First-principles data

When hafnium nickel tin half-Heusler (+2.4% biaxial strain in the (001) plane) is calculated with PBEsol, the energy relative to the unstrained cell is 18.24 meV/atom and the mean in-plane stress, positive in tension is 6.439 GPa. We ran RPBE on AlB2-type titanium diboride [P6/mmm] and found that its resistivity times mean free path, ρλ (along c) is 27.71 10⁻¹⁶ Ω m².